Relaxed structures from a DFT study of the step Br* + H* → HBr(g) (at neighbouring atoms of two dimers in one row (Ge-Br and Ge-H)) on otherwise H-covered Si(001)-2×1

They can include metastable forms, forms that only their symmetry keeps from distorting, and reference structures, such as a clean host or a free molecule. Many lattices were held, and may come from another functional. Learned potentials proposed many of the starting structures, and made any amorphous part.

A slab (1 Br, 2 Ge, 47 H and 110 Si atoms), relaxed in r2SCAN+rVV10 with the first 64 atoms held:
160
Lattice="15.3748 0 0 0 15.3748 0 0 0 21" pbc="T T F"
H 1.922 0.789 4.75
H 5.766 0.789 4.75
H 9.609 0.789 4.75
H 13.453 0.789 4.75
H 1.922 3.055 4.75
H 5.766 3.055 4.75
H 9.609 3.055 4.75
H 13.453 3.055 4.75
H 1.922 4.633 4.75
H 5.766 4.633 4.75
H 9.609 4.633 4.75
H 13.453 4.633 4.75
H 1.922 6.899 4.75
H 5.766 6.899 4.75
H 9.609 6.899 4.75
H 13.453 6.899 4.75
H 1.922 8.476 4.75
H 5.766 8.476 4.75
H 9.609 8.476 4.75
H 13.453 8.476 4.75
H 1.922 10.742 4.75
H 5.766 10.742 4.75
H 9.609 10.742 4.75
H 13.453 10.742 4.75
H 1.922 12.32 4.75
H 5.766 12.32 4.75
H 9.609 12.32 4.75
H 13.453 12.32 4.75
H 1.922 14.586 4.75
H 5.766 14.586 4.75
H 9.609 14.586 4.75
H 13.453 14.586 4.75
Si 1.922 1.922 5.718
Si 5.766 1.922 5.718
Si 9.609 1.922 5.718
Si 13.453 1.922 5.718
Si 1.922 5.766 5.718
Si 5.766 5.766 5.718
Si 9.609 5.766 5.718
Si 13.453 5.766 5.718
Si 1.922 9.609 5.718
Si 5.766 9.609 5.718
Si 9.609 9.609 5.718
Si 13.453 9.609 5.718
Si 1.922 13.453 5.718
Si 5.766 13.453 5.718
Si 9.609 13.453 5.718
Si 13.453 13.453 5.718
Si 0 1.922 7.077
Si 3.844 1.922 7.077
Si 7.687 1.922 7.077
Si 11.531 1.922 7.077
Si 0 5.766 7.077
Si 3.844 5.766 7.077
Si 7.687 5.766 7.077
Si 11.531 5.766 7.077
Si 0 9.609 7.077
Si 3.844 9.609 7.077
Si 7.687 9.609 7.077
Si 11.531 9.609 7.077
Si 0 13.453 7.077
Si 3.844 13.453 7.077
Si 7.687 13.453 7.077
Si 11.531 13.453 7.077
Si 3.876 0 8.432
Si 7.656 0 8.434
Si 11.565 0 8.433
Si 15.343 0 8.433
Si 3.873 3.842 8.43
Si 7.655 3.844 8.434
Si 11.566 3.843 8.432
Si 15.343 3.843 8.432
Si 3.875 7.687 8.433
Si 7.655 7.688 8.434
Si 11.564 7.687 8.434
Si 15.342 7.687 8.433
Si 3.874 11.532 8.431
Si 7.655 11.531 8.435
Si 11.563 11.531 8.434
Si 15.342 11.531 8.433
Si 1.922 0 9.706
Si 9.611 0 9.706
Si 1.922 3.844 9.706
Si 9.612 3.842 9.704
Si 1.922 7.687 9.707
Si 9.609 7.688 9.71
Si 1.921 11.531 9.706
Si 9.61 11.533 9.71
Si 5.764 0.001 9.872
Si 13.454 0.001 9.873
Si 5.761 3.839 9.868
Si 13.455 3.842 9.872
Si 5.765 7.686 9.872
Si 13.453 7.687 9.874
Si 5.762 11.536 9.871
Si 13.454 11.533 9.873
Si 1.922 1.922 11.02
Si 9.61 1.922 11.02
Si 1.922 5.765 11.021
Si 9.614 5.764 11.022
Si 1.922 9.609 11.021
Si 9.613 9.609 11.027
Si 1.921 13.453 11.02
Si 9.608 13.455 11.025
Si 5.763 1.922 11.275
Si 13.454 1.922 11.275
Si 5.751 5.759 11.266
Si 13.457 5.762 11.272
Si 5.749 9.613 11.266
Si 13.457 9.611 11.271
Si 5.761 13.456 11.275
Si 13.453 13.455 11.274
Si 0.11 1.922 12.514
Si 3.733 1.922 12.515
Si 7.797 1.922 12.51
Si 11.422 1.922 12.513
Si 7.781 5.71 12.49
Si 0.111 5.765 12.514
Si 3.73 5.765 12.519
Si 11.43 5.758 12.517
Si 0.111 9.609 12.514
Si 3.729 9.609 12.518
Si 7.778 9.638 12.49
Si 11.432 9.613 12.519
Si 0.11 13.453 12.514
Si 3.731 13.453 12.515
Si 7.793 13.48 12.51
Si 11.423 13.456 12.516
Si 0.718 0 13.732
Si 3.125 0 13.733
Si 8.404 0.012 13.733
Si 10.812 0.003 13.734
Si 0.718 3.843 13.733
Si 3.126 3.843 13.736
Si 8.405 3.828 13.742
Si 10.813 3.84 13.738
Si 0.719 7.687 13.732
Si 3.127 7.687 13.739
Ge 8.414 7.675 13.692
Si 10.869 7.685 13.742
Si 0.717 11.531 13.732
Si 3.125 11.532 13.735
Si 10.846 11.535 13.745
Ge 8.399 11.547 13.781
H 0.182 0 15.125
H 3.66 0.001 15.126
H 7.866 0.009 15.125
H 11.347 0.005 15.127
H 0.181 3.843 15.126
H 3.661 3.842 15.128
H 7.859 3.839 15.129
H 11.35 3.84 15.13
H 0.179 7.687 15.123
H 3.659 7.688 15.132
H 11.357 7.683 15.149
H 0.18 11.531 15.125
H 3.66 11.533 15.128
H 11.393 11.536 15.133
H 7.836 11.534 15.209
Br 7.518 7.684 15.865

A slab (1 Br, 2 Ge, 47 H and 110 Si atoms), relaxed in rev-vdW-DF2 with the first 64 atoms held:
160
Lattice="15.3748 0 0 0 15.3748 0 0 0 21" pbc="T T F"
H 1.922 0.789 4.75
H 5.766 0.789 4.75
H 9.609 0.789 4.75
H 13.453 0.789 4.75
H 1.922 3.055 4.75
H 5.766 3.055 4.75
H 9.609 3.055 4.75
H 13.453 3.055 4.75
H 1.922 4.633 4.75
H 5.766 4.633 4.75
H 9.609 4.633 4.75
H 13.453 4.633 4.75
H 1.922 6.899 4.75
H 5.766 6.899 4.75
H 9.609 6.899 4.75
H 13.453 6.899 4.75
H 1.922 8.476 4.75
H 5.766 8.476 4.75
H 9.609 8.476 4.75
H 13.453 8.476 4.75
H 1.922 10.742 4.75
H 5.766 10.742 4.75
H 9.609 10.742 4.75
H 13.453 10.742 4.75
H 1.922 12.32 4.75
H 5.766 12.32 4.75
H 9.609 12.32 4.75
H 13.453 12.32 4.75
H 1.922 14.586 4.75
H 5.766 14.586 4.75
H 9.609 14.586 4.75
H 13.453 14.586 4.75
Si 1.922 1.922 5.718
Si 5.766 1.922 5.718
Si 9.609 1.922 5.718
Si 13.453 1.922 5.718
Si 1.922 5.766 5.718
Si 5.766 5.766 5.718
Si 9.609 5.766 5.718
Si 13.453 5.766 5.718
Si 1.922 9.609 5.718
Si 5.766 9.609 5.718
Si 9.609 9.609 5.718
Si 13.453 9.609 5.718
Si 1.922 13.453 5.718
Si 5.766 13.453 5.718
Si 9.609 13.453 5.718
Si 13.453 13.453 5.718
Si 0 1.922 7.077
Si 3.844 1.922 7.077
Si 7.687 1.922 7.077
Si 11.531 1.922 7.077
Si 0 5.766 7.077
Si 3.844 5.766 7.077
Si 7.687 5.766 7.077
Si 11.531 5.766 7.077
Si 0 9.609 7.077
Si 3.844 9.609 7.077
Si 7.687 9.609 7.077
Si 11.531 9.609 7.077
Si 0 13.453 7.077
Si 3.844 13.453 7.077
Si 7.687 13.453 7.077
Si 11.531 13.453 7.077
Si 3.875 0 8.443
Si 7.655 0 8.445
Si 11.565 0 8.443
Si 15.342 0 8.444
Si 3.873 3.842 8.441
Si 7.655 3.844 8.445
Si 11.566 3.843 8.442
Si 15.343 3.843 8.443
Si 3.875 7.687 8.444
Si 7.655 7.688 8.446
Si 11.563 7.687 8.446
Si 15.342 7.687 8.444
Si 3.874 11.532 8.442
Si 7.655 11.53 8.446
Si 11.563 11.531 8.445
Si 15.342 11.532 8.443
Si 1.922 0 9.727
Si 9.611 -0.001 9.728
Si 1.922 3.844 9.728
Si 9.613 3.843 9.726
Si 1.921 7.687 9.729
Si 9.609 7.688 9.732
Si 1.921 11.531 9.728
Si 9.61 11.532 9.733
Si 5.764 0.001 9.891
Si 13.454 0.001 9.892
Si 5.76 3.839 9.886
Si 13.455 3.841 9.89
Si 5.765 7.686 9.891
Si 13.453 7.686 9.893
Si 5.762 11.536 9.889
Si 13.454 11.533 9.892
Si 1.922 1.922 11.052
Si 9.61 1.922 11.051
Si 1.922 5.765 11.053
Si 9.616 5.764 11.055
Si 1.921 9.609 11.053
Si 9.613 9.609 11.062
Si 1.921 13.453 11.052
Si 9.608 13.455 11.058
Si 5.763 1.922 11.301
Si 13.454 1.922 11.302
Si 5.75 5.758 11.293
Si 13.458 5.761 11.299
Si 5.748 9.613 11.293
Si 13.458 9.611 11.298
Si 5.761 13.457 11.302
Si 13.453 13.455 11.301
Si 7.794 1.922 12.548
Si 7.778 5.705 12.528
Si 7.774 9.639 12.532
Si 7.789 13.482 12.55
Si 0.107 1.922 12.552
Si 3.736 1.922 12.553
Si 11.425 1.922 12.552
Si 0.109 5.765 12.553
Si 3.732 5.766 12.558
Si 11.435 5.757 12.557
Si 0.108 9.609 12.553
Si 3.731 9.609 12.558
Si 11.437 9.614 12.559
Si 0.106 13.453 12.552
Si 3.734 13.453 12.553
Si 11.427 13.456 12.555
Ge 8.412 7.672 13.747
Si 0.713 0 13.783
Si 3.129 0 13.783
Si 8.399 0.013 13.784
Si 10.816 0.003 13.785
Si 0.713 3.843 13.784
Si 3.13 3.842 13.786
Si 8.401 3.825 13.793
Si 10.817 3.839 13.789
Si 0.715 7.687 13.783
Si 3.132 7.687 13.791
Si 10.881 7.684 13.795
Si 0.712 11.532 13.783
Si 3.129 11.532 13.786
Ge 8.395 11.55 13.84
Si 10.855 11.535 13.799
H 0.166 0 15.185
H 3.676 0 15.186
H 7.849 0.012 15.185
H 11.363 0.006 15.187
H 0.165 3.842 15.185
H 3.677 3.842 15.188
H 7.842 3.837 15.189
H 11.366 3.838 15.19
H 0.163 7.687 15.183
H 3.677 7.688 15.193
H 11.382 7.682 15.212
H 0.163 11.531 15.185
H 3.675 11.533 15.188
H 11.417 11.537 15.194
H 7.819 11.536 15.278
Br 7.489 7.669 15.933

A slab (1 Br, 2 Ge, 47 H and 110 Si atoms), relaxed in PBEsol with the first 64 atoms held:
160
Lattice="15.3748 0 0 0 15.3748 0 0 0 21" pbc="T T F"
H 1.922 0.789 4.75
H 5.766 0.789 4.75
H 9.609 0.789 4.75
H 13.453 0.789 4.75
H 1.922 3.055 4.75
H 5.766 3.055 4.75
H 9.609 3.055 4.75
H 13.453 3.055 4.75
H 1.922 4.633 4.75
H 5.766 4.633 4.75
H 9.609 4.633 4.75
H 13.453 4.633 4.75
H 1.922 6.899 4.75
H 5.766 6.899 4.75
H 9.609 6.899 4.75
H 13.453 6.899 4.75
H 1.922 8.476 4.75
H 5.766 8.476 4.75
H 9.609 8.476 4.75
H 13.453 8.476 4.75
H 1.922 10.742 4.75
H 5.766 10.742 4.75
H 9.609 10.742 4.75
H 13.453 10.742 4.75
H 1.922 12.32 4.75
H 5.766 12.32 4.75
H 9.609 12.32 4.75
H 13.453 12.32 4.75
H 1.922 14.586 4.75
H 5.766 14.586 4.75
H 9.609 14.586 4.75
H 13.453 14.586 4.75
Si 1.922 1.922 5.718
Si 5.766 1.922 5.718
Si 9.609 1.922 5.718
Si 13.453 1.922 5.718
Si 1.922 5.766 5.718
Si 5.766 5.766 5.718
Si 9.609 5.766 5.718
Si 13.453 5.766 5.718
Si 1.922 9.609 5.718
Si 5.766 9.609 5.718
Si 9.609 9.609 5.718
Si 13.453 9.609 5.718
Si 1.922 13.453 5.718
Si 5.766 13.453 5.718
Si 9.609 13.453 5.718
Si 13.453 13.453 5.718
Si 0 1.922 7.077
Si 3.844 1.922 7.077
Si 7.687 1.922 7.077
Si 11.531 1.922 7.077
Si 0 5.766 7.077
Si 3.844 5.766 7.077
Si 7.687 5.766 7.077
Si 11.531 5.766 7.077
Si 0 9.609 7.077
Si 3.844 9.609 7.077
Si 7.687 9.609 7.077
Si 11.531 9.609 7.077
Si 0 13.453 7.077
Si 3.844 13.453 7.077
Si 7.687 13.453 7.077
Si 11.531 13.453 7.077
Si 3.878 0 8.432
Si 7.653 0 8.433
Si 11.567 0 8.432
Si 15.341 0 8.432
Si 3.875 3.842 8.429
Si 7.653 3.844 8.433
Si 11.567 3.843 8.431
Si 15.341 3.843 8.431
Si 3.877 7.687 8.432
Si 7.653 7.688 8.434
Si 11.565 7.687 8.434
Si 15.34 7.687 8.432
Si 3.876 11.532 8.431
Si 7.653 11.53 8.434
Si 11.565 11.531 8.433
Si 15.34 11.532 8.432
Si 1.922 0 9.703
Si 9.611 -0.001 9.703
Si 1.921 3.844 9.704
Si 9.611 3.843 9.703
Si 1.921 7.687 9.705
Si 9.609 7.688 9.708
Si 1.921 11.531 9.704
Si 9.609 11.531 9.708
Si 5.764 0.001 9.873
Si 13.454 0.001 9.872
Si 5.76 3.839 9.868
Si 13.455 3.842 9.871
Si 5.765 7.686 9.873
Si 13.453 7.687 9.874
Si 5.763 11.536 9.871
Si 13.454 11.533 9.872
Si 1.922 1.922 11.019
Si 9.61 1.922 11.018
Si 1.921 5.765 11.02
Si 9.613 5.765 11.024
Si 1.921 9.609 11.019
Si 9.612 9.608 11.028
Si 1.921 13.453 11.019
Si 9.608 13.454 11.024
Si 5.763 1.922 11.272
Si 13.454 1.922 11.272
Si 5.751 5.759 11.265
Si 13.457 5.762 11.27
Si 5.75 9.613 11.265
Si 13.457 9.611 11.269
Si 5.762 13.456 11.273
Si 13.454 13.455 11.271
Si 0.109 1.922 12.51
Si 3.733 1.922 12.511
Si 7.796 1.922 12.506
Si 11.423 1.922 12.508
Si 7.78 5.709 12.491
Si 0.11 5.765 12.51
Si 3.73 5.765 12.514
Si 11.431 5.758 12.512
Si 0.109 9.609 12.51
Si 3.729 9.609 12.514
Si 7.778 9.638 12.491
Si 11.434 9.613 12.516
Si 0.109 13.453 12.509
Si 3.732 13.453 12.511
Si 7.792 13.478 12.507
Si 11.425 13.456 12.511
Si 0.721 0 13.725
Si 3.121 0 13.725
Si 8.408 0.012 13.726
Si 10.809 0.002 13.726
Si 0.721 3.843 13.725
Si 3.121 3.843 13.727
Si 8.411 3.825 13.735
Si 10.81 3.839 13.729
Si 0.722 7.687 13.725
Si 3.123 7.687 13.731
Ge 8.419 7.674 13.695
Si 10.868 7.684 13.734
Si 0.721 11.532 13.725
Si 3.121 11.532 13.727
Si 10.842 11.535 13.737
Ge 8.404 11.548 13.777
H 0.186 0 15.133
H 3.655 0.001 15.134
H 7.871 0.01 15.133
H 11.344 0.005 15.134
H 0.185 3.842 15.133
H 3.655 3.843 15.135
H 7.866 3.837 15.137
H 11.347 3.838 15.136
H 0.184 7.687 15.131
H 3.659 7.688 15.137
H 0.184 11.531 15.132
H 3.655 11.533 15.135
H 11.389 11.537 15.14
H 11.357 7.682 15.157
H 7.845 11.532 15.215
Br 7.556 7.679 15.881
